{"formula": "Ta6Cd3Ag", "sg": "#38", "xc": "PET-MAD-S 1.6 (machine-learned potential)", "cell volume per atom [A^3/atom]": 18.6}
{"formula": "ordered W0.5Mo0.5O3", "sg": "#160", "xc": "r2SCAN", "cell volume per atom [A^3/atom]": 14.1}
{"formula": "Mg3ZnGe4O12", "sg": "#5", "xc": "r2SCAN", "cell volume per atom [A^3/atom]": 10.9}
{"formula": "tin sesquioxide (Sn2O3)", "sg": "#14", "xc": "MACE-MPA-0 (machine-learned potential)", "cell volume per atom [A^3/atom]": 14.6}